Computed values

Calculations on La7Pt2In2 (Imm2, no. 44) with r2SCAN yield an atomic volume of 32.4 Å³/atom.
With r2SCAN, we obtain for Zr3NbSb (C2/m, no. 12) an atomic volume of 21.7 Å³/atom.
Calculations on C15HClF10N2O2 (Cmc2_1, no. 36) with r2SCAN+rVV10 yield an atomic volume of 12.2 Å³/atom.
Calculations on Rb2CeSnSe4 (P2/m) with r2SCAN+rVV10 yield an atomic volume of 31.6 Å³/atom.